| crystal | symmetry | theory | result |
|---|---|---|---|
| tetragonal CaRhN | #123 | r2SCAN | interband ε2 (0.5 eV) 19; interband ε2 (0.75 eV) 11; interband ε2 (1 eV) 9.9; interband ε2 (1.25 eV) 12; interband ε2 (1.5 eV) 12; interband ε2 (2 eV) 13 |
| orthorhombic CaNiIn2 | #63 | r2SCAN | interband ε2 (3 eV) 14; interband ε2 (5 eV) 6.1 |
| BaPd2InSb | P4/nmm | r2SCAN | interband ε2 (3 eV) 6.2; interband ε2 (5 eV) 5.8 |
| CuZnSe2 | Pmn21 | r2SCAN | interband ε2 (0.5 eV) 30; interband ε2 (0.75 eV) 15; interband ε2 (1 eV) 9.2; interband ε2 (1.25 eV) 5.8; interband ε2 (1.5 eV) 3.8; interband ε2 (2 eV) 1.4 |
| tetragonal Y2IrPtC | #123 | r2SCAN | interband ε2 (0.5 eV) 9.2; interband ε2 (0.75 eV) 13; interband ε2 (1 eV) 18; interband ε2 (1.25 eV) 17; interband ε2 (1.5 eV) 14; interband ε2 (2 eV) 14 |
| ZnGa5Al4 | C2/m | r2SCAN | interband ε2 (3 eV) 11; interband ε2 (5 eV) 2.0 |
| Sr3Au4Ge4 | Immm | r2SCAN | interband ε2 (3 eV) 6.4; interband ε2 (5 eV) 6.5 |
| tetragonal Pd4Cu3Si | #139 | r2SCAN | interband ε2 (3 eV) 9.4; interband ε2 (5 eV) 5.2 |
| tetragonal YPt2Ga2 | #129 | r2SCAN | interband ε2 (0.5 eV) 76; interband ε2 (0.75 eV) 67; interband ε2 (1 eV) 42; interband ε2 (1.25 eV) 30; interband ε2 (1.5 eV) 24; interband ε2 (2 eV) 13 |
| tetragonal Cu3Ge | #139 | r2SCAN | interband ε2 (3 eV) 8.4; interband ε2 (5 eV) 7.5 |
| LaAgIn3 | I4mm | r2SCAN | interband ε2 (3 eV) 17; interband ε2 (5 eV) 4.8 |
| hexagonal NbRhGa | #189 | r2SCAN | interband ε2 (0.5 eV) 34; interband ε2 (0.75 eV) 25; interband ε2 (1 eV) 27; interband ε2 (1.25 eV) 32; interband ε2 (1.5 eV) 32; interband ε2 (2 eV) 33 |
| tetragonal Ba2RhN2 | #139 | r2SCAN | interband ε2 (0.5 eV) 3.5; interband ε2 (0.75 eV) 3.8; interband ε2 (1 eV) 2.7; interband ε2 (1.25 eV) 2.9; interband ε2 (1.5 eV) 3.0; interband ε2 (2 eV) 5.1 |
| tetragonal CaCuSi | #109 | r2SCAN | interband ε2 (3 eV) 4.7; interband ε2 (5 eV) 7.6 |
| CaYPd2Al4 | Amm2 | r2SCAN | interband ε2 (0.5 eV) 64; interband ε2 (0.75 eV) 44; interband ε2 (1 eV) 26; interband ε2 (1.25 eV) 16; interband ε2 (1.5 eV) 20; interband ε2 (2 eV) 17 |
| ZrRhZn2 | Pmmn | r2SCAN | interband ε2 (3 eV) 14; interband ε2 (5 eV) 12 |